DFT results

At the r2SCAN level, the (120) surface of Cu2CdSiS4 in Pmn21 (ending in CuS over CdS and S, from the bulk band edges) shows a CBM depth below vacuum of 3.6 eV.